Computed values

crystal & symmetry & case & theory & remark & result \\
\hline
tetragonal Sc$_{3}$PtNi$_{2}$ & P4/mmm, tetragonal & Zr$_{Sc}$ defect (8-fold site), 1 in 12 & mBEEF & doubtful: it includes the strain energy of another functional's geometry & substitution energy E$_{sub}$ 0.12 eV \\
BaMg3La2 & P4/mmm & - & GGA-PBEsol & without LO-TO splitting & maximum zone-center phonon frequency (no LO-TO splitting) 202 1/cm \\
trigonal Pb$_{2}$CdSeTe$_{2}$ & P$\bar{3}$m1, trigonal & Sb$_{Te}$ defect, 1 in 8 & SCAN & doubtful: it includes the strain energy of another functional's geometry & substitution energy E$_{sub}$ 1.43 eV \\
Ir2RhCo3 & P3m1 & - & MACE-MPA-0 (machine-learned potential) & - & E$_{f}$ 0.08 eV/atom \\
rhombohedral In$_{3}$Al$_{2}$Sb$_{5}$ & R3m, rhombohedral & - & RS-DDH & - & computed largest energy gap near the Fermi level 0.673 eV; computed E$_{gap}$ (HOMO-LUMO) 0.673 eV \\
orthorhombic SrScCuTe$_{3}$ & Cmcm, orthorhombic & neutral Cu$_{Te}$ defect (3-fold site), 36-atom cell & r²SCAN & - & mean radial displacement of the defect's first coordination shell (positive outward) -0.102 Å; maximum host-atom displacement 1.229 Å \\
tetragonal IrNiSi & P4/nmm, tetragonal & (100) facet, 12.2 Å film & LDA & - & density of electronic states g(E) within roughly 0.2 eV on either side of the Fermi level 0.810 states/eV per atom \\
Y6GaTe5 & C2/m & neutral Y vacancy (site 2 of 2), 36-atom cell, from the pure elements & LDA & doubtful: it includes the strain energy of another functional's geometry & defect formation energy 2.01 eV \\
orthorhombic NiCu$_{3}$ & Pmmn, orthorhombic & (001) facet, 4.3 Å film & BEEF-vdW & - & work function Φ 4.95 eV \\
triclinic Ga$_{6}$Al$_{2}$N$_{3}$As$_{5}$ & P1, triclinic & P$_{N}$ defect (site 2 of 3), 1 in 6 & r²SCAN & - & lattice parameter along the a axis 3.737 Å; lattice parameter b 6.491 Å; lattice constant c 12.33 Å; average nearest-neighbor distance at the 4-coordinate dopant site 2.359 Å; per-atom volume change ΔV/V$_{0}$ 4.322 % \\
orthorhombic CuBi & Pmma, orthorhombic & - & BEEF-vdW & doubtful: it includes the strain energy of another functional's geometry & E$_{f}$ 0.08 eV/atom \\
orthorhombic CsPO$_{2}$H$_{2}$ & Pnma, orthorhombic & (001) facet, 11.9 Å film & r²SCAN & doubtful & computed lowest direct bandgap 5.534 eV \\
orthorhombic Ti$_{6}$MoCo$_{5}$ & Immm, orthorhombic & (001) facet, 18.8 Å film & r²SCAN & doubtful & work function Φ 4.28 eV \\
tetragonal Rb$_{2}$TiCl$_{4}$Br$_{2}$ & I4/mmm, tetragonal & - & MS-PBEl & doubtful: it includes the strain energy of another functional's geometry & E$_{f}$ -1.75 eV/atom \\
tetragonal Pd$_{2}$AuIn$_{2}$ & P4/mbm, tetragonal & (100) facet, 7.4 Å film & r²SCAN & - & specific surface energy 1.15 J m-2 \\
Fe2PtNi & I4/mmm & (100) surface, 7.3 Å film & GGA-PBEsol & - & specific surface energy 2.66 J m-2 \\
rhombohedral Tl$_{2}$MnSnCl$_{6}$ & R$\bar{3}$, rhombohedral & - & MACE-MPA-0 (machine-learned potential) & not the ground state & average volume per atom 29.3 Å³/atom \\
orthorhombic ScZnIn$_{2}$ & Cmcm, orthorhombic & neutral V$_{In}$ defect, 32-atom cell, from the pure elements & r2SCAN+SOC & doubtful: it includes the strain energy of another functional's geometry & defect formation energy 1.23 eV \\
orthorhombic AuSb & Pnma, orthorhombic & (100) facet, 12.3 Å film & r²SCAN & - & computed energy gap 0.00 eV \\
monoclinic calcium metavanadate (CaV$_{2}$O$_{6}$) & C2/m, monoclinic & Ta$_{Ca}$ defect, 25% Ta & r²SCAN & - & net spin magnetic moment per cell 3 Bohr magnetons; max. atomic spin moment m$_{s}$ 0.631 Bohr magnetons \\
tetragonal FeAuZn & P4/nmm, tetragonal & (110) facet, 8.3 Å film & WC & - & net magnetization 0.81 μB/atom \\
rhombohedral TiIr$_{2}$RhAl$_{4}$ & R$\bar{3}$m, rhombohedral & In$_{Al}$ defect (8-fold site), 1 in 16 & PBEsol+DMFT & not the ground state & largest paramagnetic-state d-shell local moment at long times 0.952 Bohr magnetons; maximum equal-time d-shell moment 1.847 Bohr magnetons \\
monoclinic Sn$_{4}$SiGe$_{5}$ & Cm, monoclinic & Bi$_{Sn}$ defect (site 2 of 4), 1 in 12 & optB88-vdW & doubtful: it includes the strain energy of another functional's geometry & substitution energy E$_{sub}$ 0.73 eV \\
Pd$_{2}$Au$_{5}$Ag$_{2}$ & - & film with its surfaces parallel to the (001) planes, about 8 Å thick (on the ordered crystal's own axes), with Hg for the outermost Au & optPBE-vdW & - & work function Φ 4.67 eV \\
monoclinic zinc tungsten oxide & - & Si$_{Zn}$ defect, 1 in 4 & LDA & doubtful: the moment doesn't fit the electron count, so bands are partly filled on this k-mesh & net spin magnetic moment per cell 0.786 Bohr magnetons; max. atomic spin moment m$_{s}$ 0.456 Bohr magnetons \\
monoclinic SnGe$_{7}$Se$_{8}$ & Pm, monoclinic & Bi$_{Ge}$ defect (site 5 of 7), 1 in 14 & LDA & - & computed E$_{gap}$ (HOMO-LUMO) 0.000 eV \\
triclinic AlGa$_{5}$N$_{5}$P & P1, triclinic & - & PET-OMat-S+D3(BJ) (machine-learned potential) & - & Hill shear modulus 90.13 GPa; VRH-averaged elastic modulus E 225.2 GPa; highest Γ-point phonon frequency of the simulation cell 686.7 1/cm; ΔE$_{mix}$ vs. R3 Al$_{6}$N$_{5}$P and R3 Ga$_{6}$N$_{5}$P 4.672 meV atom⁻¹; ν (Hill average) 0.249; empirically predicted hardness H$_{V}$ 13.61 GPa \\
Ti3Mo3Al2 & R32 & Pb substituting for Mo, 1 in 12 & HSE12s & - & density of electronic states g(E) within roughly 0.4 eV on either side of the Fermi level 0.690 states/eV per atom \\
tetragonal CaAg$_{3}$In & I4mm, tetragonal & (100) facet, 4.1 Å film & GGA-PBEsol & doubtful & density of electronic states g(E) within roughly 0.2 eV on either side of the Fermi level 0.457 states/eV per atom \\
hexagonal SrTiSn$_{3}$ & P6$_{3}$/mmc, hexagonal & (11$\bar{2}$0) facet, 13.8 Å film & GGA-PBEsol & - & specific surface energy 1.02 J m-2 \\
CsBi2F7 & Cmmm & (100) surface, 3.6 Å film & HSE & - & computed energy gap 5.21 eV \\
tetragonal RhCo & P4/mmm, tetragonal & - & BEEF-vdW & without LO-TO splitting & maximum zone-center phonon frequency (no LO-TO splitting) 205 1/cm \\